- Y2NiAg [P4/mmm]: r2SCAN mean Bader basin volume (Y) 16.5 Å³, mean Bader basin volume (Ni) 24.4 Å³, mean Bader basin volume (Ag) 28.4 Å³
- intermetallic HfPd4Al3 [R-3m, #166]: r2SCAN mean Bader basin volume (Hf) 12.7 Å³, mean Bader basin volume (Pd) 21.6 Å³, mean Bader basin volume (Al) 7.8 Å³
- intermetallic ZrIr [P21/m, #11]: r2SCAN mean Bader basin volume (Zr) 12.9 Å³, mean Bader basin volume (Ir) 23.3 Å³
- Ca2Fe2Si5O14(OH) [P-1]: r2SCAN+U mean Bader basin volume (Ca) 11.8 Å³, mean Bader basin volume (Fe) 8.6 Å³, mean Bader basin volume (H) 1.2 Å³, mean Bader basin volume (Si) 2.8 Å³, mean Bader basin volume (O) 15.1 Å³